the third transition state in the aqueous cleavage of the In-O bond of InF2(H2O)-OIn(OH)2(H2O) (a cluster model of In2O3) by HF2⁻, 3 further explicit waters, etchant at 1 mol/L, a path on which the metal first binds the new group; at this point: 2 H transfers; B3LYP-D4/C-PCM; In–O distance to the leaving group 2.268 Å; imag. freq. (abs. value) 904 cm-1